Computed values

Calculations on Ti3Pd4Sb4 (space group I-42m) with r²SCAN yield an atomic volume of 21 Å³/atom.
Calculations on MgCdGe2As4 (space group I-4) with r2SCAN+rVV10 yield an elastic stiffness C11 of 93.8 GPa, an elastic stiffness C12 of 48.0 GPa, an elastic stiffness C13 of 50.7 GPa, an elastic stiffness C33 of 79.0 GPa, an elastic stiffness C44 of 41.6 GPa and an elastic stiffness C66 of 37.3 GPa.
With r2SCAN+rVV10, we obtain for C18H32N4O4 (space group P-1) an average QTAIM charge of C of 0.43 e, an average QTAIM charge of H of 0.08 e, an average QTAIM charge of O of -1.25 e and an average QTAIM charge of N of -1.32 e.
With r²SCAN, we obtain for Sr4RhPd (space group C2/c) an average QTAIM charge of Sr of 1.07 e, an average QTAIM charge of Rh of -2.05 e and an average QTAIM charge of Pd of -2.22 e.
With HSE06, we obtain for RaYCuSe3 (space group Cmcm) a computed energy band gap of 1.8 eV.
With r²SCAN, we obtain for CuPtRhS4 (space group Imma) an energy separation between the two highest valence bands of 0.00 eV.
With r²SCAN, we obtain for Ba3Mg2Au4Zn2 (space group P-3m1) an E_f of -0.6 eV atom⁻¹.
Calculations on MnH2I5 (space group P1) with r2SCAN+U+rVV10 yield a spacing between the uppermost valence band and the next one of like spin of 0.08 eV.
With r²SCAN, we obtain for CaAu4Zn2Sn (space group R-3m) an atomic volume of 20 Å³/atom.
With r2SCAN+rVV10, we obtain for AgSBr3 (space group P-1) an atomic volume of 28 Å³/atom.
Calculations on YPdB4 (space group I4/mmm) with r²SCAN yield a Re ε_r at 633 nm wavelength of -1.3 and an optical dielectric constant (imaginary part, 633 nm) of 16.
With r2SCAN+rVV10, we obtain for K4SnCl6 (space group R-3c) an average QTAIM atomic volume of K of 21.5 Å3, an average QTAIM atomic volume of Sn of 20.8 Å3 and an average QTAIM atomic volume of Cl of 35.0 Å3.